Computed values

Formula & Case & Theory & Remark & Result \\
\hline
rutile TiO2 with 4 Al for Ti and 4 Ta for Ti in 8 formula units & lowest arrangement found, stress-free, space group P-421m, the ideal rutile cell's axes a ≤ b, single domain at 0 K and fixed strain & DFT (LDA) & the same calculation in r2SCAN+rVV10 missed its lab check; undoped rutile TiO2 comes out much too soft & dielectric constant along b between fields of ±1 MV/cm 30.9; P(1 MV/cm) − P(0) along b 2.65 μC/cm2; charged energy density for a b-axis field of 1 MV/cm 1.33 J/cm³ \\
water-solvated [Cu(HS)(H$_2$O)] complex & linear, singlet; ligand, in any protonation state: sulfide & B3LYP-D4/C-PCM with 12 explicit outer waters & - & mean bond length from Cu to HS 2.170 Å; average Cu–OH₂ bond length 1.940 Å; hydrogen-bond number N$_{HB}$ (donor: solute, acceptor: outer waters) 2; number of H-bonds accepted from outer-shell waters 4 \\